Calculations on TlHf2S4 in P2/c, No. 13 with DFT (r2SCAN) yield a net magnetic moment μ of 0.00 μB/atom. Calculations on ZnInAl4As5Te in Pc, No. 7 with DFT (r2SCAN) yield a net magnetic moment μ of 0.00 μB/atom. Calculations on V3C2 in Cmcm, No. 63 with DFT-PBEsol yield a net magnetic moment μ of 0.00 μB/atom. With r²SCAN+rVV10, we obtain for NbNi8InGa6 in Pm-3m, No. 221 a net magnetic moment μ of 0.00 μB/atom.